Calculated properties

With r2SCAN meta-GGA, we obtain for delta-AuSn [P63/mmc] (biaxial ε∥ = -2.4%, (0001) plane) (remark: doubtful) an elastic strain energy of 13.71 meV atom⁻¹.

With rVV10, we obtain for Bi3SbS3Te3 [Pm] (-2.4% [010] uniaxial strain) a volume per atom of 30.7 Å³/atom.

With PET-OMat-S (machine-learned potential), we obtain for YIrP [P-62m] a volume per atom of 17.2 Å³/atom.

Calculations on YAl2ScO6 [P1] with HSE06 hybrid DFT yield a computed direct gap Eg,dir of 5.543 eV.

With DFT (PBEsol), we obtain for ordered CdS0.6Se0.4 [I-4m2] a computed direct gap Eg,dir of 0.718 eV.

With vdW-DF, we obtain for Zn2ZrO4 [Imma] a reciprocal of the direction-averaged inverse hole effective mass of 1.481 m_e.

With r2SCAN+D3(BJ), we obtain for TiSSe [Pmn21] (lattice parameters set to SnSSe values) a frequency of the lowest Γ-point optical mode (negative values denote imaginary frequencies) of -65.92 1/cm.

With SevenNet-0 (machine-learned potential), we obtain for Hf3Si4C7 [R3m] an arithmetic mean of the Voigt and Reuss shear moduli of 60.77 GPa, an E_Hill of 164.9 GPa, an elastic stiffness constant C11 of 313.2 GPa, an elastic stiffness constant C12 of 143.1 GPa, an elastic stiffness constant C13 of 118.8 GPa and an elastic stiffness constant C33 of 337.4 GPa.

With DFT (PBEsol), we obtain for Cu2SnGaP4 [I-4] a bulk modulus B0 of 87 GPa.

Calculations on Pb3MgS4 [R-3m] with r2SCAN meta-GGA yield a CBM effective mass of 0.29 m_e.

With r2SCAN meta-GGA, we obtain for ordered In0.125Ga0.375Al0.5As [R3m] (lattice parameters set to InGa3Al4P8 values) a computed VBM–CBM gap of 1.12 eV.

Calculations on Ga3PAsN [Imm2] with DFT (PBEsol) yield a formation energy from the elements of -0.21 eV atom⁻¹.